Computed values

LiCaBN₂ in #119 by AM05+U (remark: doubtful) -> harmonic average of the effective mass of holes over crystal directions 3.196 m_e
C₂H₆Zn in #14, P = 4 GPa by r²SCAN+D4 (remark: doubtful) -> harmonic average of the effective mass of holes over crystal directions 1.589 m_e
W3MoO12 in Pmmm, +1.6% biaxial strain in the (010) plane, other dimensions held by r²SCAN (remark: doubtful) -> harmonic average of the effective mass of holes over crystal directions 1.724 m_e
RbKC2O2 in Cmcm, +3% uniaxial strain along [010] by GGA-PBEsol (remark: doubtful) -> harmonic average of the effective mass of holes over crystal directions 2.670 m_e
Ag₃AsS₄ (silver tetrathioarsenate) in #31, P = 1.5 GPa by GGA-PBEsol (remark: doubtful) -> harmonic average of the effective mass of holes over crystal directions 1.169 m_e
In₃GaSe₃S in #8, -1% equibiaxial strain in (100) by LDA -> harmonic average of the effective mass of holes over crystal directions 0.245 m_e
Rb₂SeCl₄Br₂ in #139 by LDA -> harmonic average of the effective mass of holes over crystal directions 1.764 m_e
SnAsS₃ in #12 by TPSS -> harmonic average of the effective mass of holes over crystal directions 0.676 m_e, optical transition energy (median) 3.907 eV
UO₃ (uranyl oxide) in #191 by GGA-PBEsol -> harmonic average of the effective mass of holes over crystal directions 0.807 m_e, arithmetic mean of the Voigt and Reuss shear moduli 39.59 GPa, E_Hill 112.0 GPa, single-crystal elastic constant C11 318.1 GPa, single-crystal elastic constant C12 308.7 GPa
CBr₄N₂S₃ in #33, P = 3 GPa by r²SCAN+D4 -> harmonic average of the effective mass of holes over crystal directions 2.133 m_e
K₂BaCd₂S₄ in #12 by PBEsol+D3(BJ) (remark: doubtful) -> harmonic average of the effective mass of holes over crystal directions 1.147 m_e
LuTaSe₄ in #13, +5.4% [001]/[010] shear strain by r²SCAN -> harmonic average of the effective mass of holes over crystal directions 0.379 m_e, energy relative to the unstrained structure 5.441 meV atom⁻¹, shearing stress 1.302 GPa
Nb₃TeI₇ in #156 by r²SCAN+D3(BJ) (remark: doubtful) -> harmonic average of the effective mass of holes over crystal directions 2.224 m_e
InGa2Sc3N6 in Amm2, +2% biaxial strain in the (001) plane by r²SCAN -> harmonic average of the effective mass of holes over crystal directions 0.213 m_e, energy relative to the unstrained structure 6.554 meV atom⁻¹, avg. in-plane stress (+ = tension) 4.127 GPa
InAl₃PSb₃ in #160 by r²SCAN -> harmonic average of the effective mass of holes over crystal directions 0.195 m_e
SnGeSi2O8 in P3 by GGA-PBEsol -> harmonic average of the effective mass of holes over crystal directions 2.517 m_e
TlSbF₄ in #5 by mBJ (remark: doubtful) -> harmonic average of the effective mass of holes over crystal directions 1.931 m_e
Ba2UCdO6 in Fm-3m by r²SCAN (remark: doubtful) -> harmonic average of the effective mass of holes over crystal directions 1.160 m_e
C₂₆H₂₆S₂ in #2, P = 1 GPa by r²SCAN+rVV10 -> harmonic average of the effective mass of holes over crystal directions 1.621 m_e
In₂Al₄As₃P₃ in #156 by r²SCAN -> harmonic average of the effective mass of holes over crystal directions 0.296 m_e
CdTiO3 in I4/mcm by GLLB-SC (remark: doubtful) -> harmonic average of the effective mass of holes over crystal directions 2.197 m_e
In₅AlP₆ in #6, +0.75% equibiaxial strain in (010) by r²SCAN -> harmonic average of the effective mass of holes over crystal directions 0.212 m_e, energy relative to the unstrained structure 1.218 meV atom⁻¹, avg. in-plane stress (+ = tension) 1.060 GPa
Li₃GaN₂ (lithium gallium nitride) in #206, -3% equibiaxial strain in (110) by r²SCAN+D3(BJ) -> harmonic average of the effective mass of holes over crystal directions 0.746 m_e
CF2OS in P21/c by rMS-RPBEl (remark: doubtful) -> harmonic average of the effective mass of holes over crystal directions 3.320 m_e
AgC₆F₅ ((pentafluorophenyl)silver(I)) in #63, +1.12% [001]/[100] shear strain by rev-vdW-DF2 -> harmonic average of the effective mass of holes over crystal directions 0.972 m_e, energy relative to the unstrained structure 0.026 meV atom⁻¹, shearing stress 0.039 GPa
CsScH₂P₂O₈ in #14, uniaxial [100] strain of +3% by GGA-PBEsol (remark: doubtful) -> harmonic average of the effective mass of holes over crystal directions 3.172 m_e
WO3 in Pbcn, +3.6% uniaxial strain along [001] by TASK (remark: doubtful) -> harmonic average of the effective mass of holes over crystal directions 1.587 m_e
C₂N₂O in #64 by r²SCAN+D3(BJ) (remark: doubtful) -> harmonic average of the effective mass of holes over crystal directions 2.116 m_e
Zr2SnS6 in P-3m1, -2.4% biaxial strain in the (0001) plane by r²SCAN+D3(BJ) -> harmonic average of the effective mass of holes over crystal directions 0.405 m_e, energy relative to the unstrained structure 14.75 meV atom⁻¹, avg. in-plane stress (+ = tension) -4.421 GPa
elpasolite Cs₂NaYBr₆, (001) biaxial strain, ε∥ = +1.6%, ε⊥ = 0 by rSCAN (remark: doubtful) -> harmonic average of the effective mass of holes over crystal directions 1.463 m_e
C₁₈H₁₄O₂Se₂ in #2, -0.75% equibiaxial strain in (010) by r²SCAN+D3(BJ) (remark: doubtful) -> harmonic average of the effective mass of holes over crystal directions 1.329 m_e
Ba2CaSe2F2 in P-4m2 by GGA-PBEsol (remark: doubtful) -> harmonic average of the effective mass of holes over crystal directions 1.021 m_e